1. Sb-substituted ZnO (P63mc, Zn-site dopant fraction 6.25%, dopant concentration 2.6×10²¹ cm⁻³), periodic array of neutral dopants, at the undoped r2SCAN lattice, site symmetry 1, no spin-orbit coupling: r2SCAN (remark: not checked against measurements; another form is close in energy, and other methods may prefer it) computed ⟨E⟩ − Ev of the impurity band in the bandgap 0.21 eV, computed minimum energy E_min of the impurity-derived gap states (vs. VBM) 0.02 eV, computed upper edge of the in-gap impurity band relative to the VBM 0.40 eV, in-gap impurity band filling 100 %, weight of the in-gap impurity states on the Sb site 20 %, weight of the in-gap impurity band on the neighbors of Sb 54 %
2. 2-atom Pt cluster on clean beta-phase Si3N4(0001), lowest heaped or upright form: r²SCAN+rVV10 (remark: the surface is metastable, as it has a lower form) minimum Pt-Pt interatomic distance in the cluster 2.34 Å, d_min to surface N 2.03 Å, cluster net charge from Bader analysis -0.22 e, Hirshfeld net spin population N↑ − N↓ of the cluster 1.8 Bohr magnetons, cluster–support adhesion energy, E_adh (gas-phase cluster fixed in the adsorbed geometry as reference, positive for binding) 4.20 eV
3. gallium nitride (P6_3mc), I1 stacking fault on (0001), with 2×10²⁰ free holes per cm³: HSE06 on r²SCAN geometries (remark: not checked against measurements) planar fault energy 34.4 mJ/m²
4. AlN(0001) face with θ_OH = 3/4 and θ_H2O = 1/4 on the topmost Al sites, etch step *Al + *OH + HF(g) + H2O(g) → *Al-F + H2O(g) + H2O(g) (HF turning OH into H2O, with H2O as the proton's relay), 1.00 nm² cell: r²SCAN+rVV10 (remark: other bonds change too; the polar slab has an unscreened field; the surface is metastable, as it has a lower form) Al-F distance in the product between the atoms that were meant to bond 3.36 Å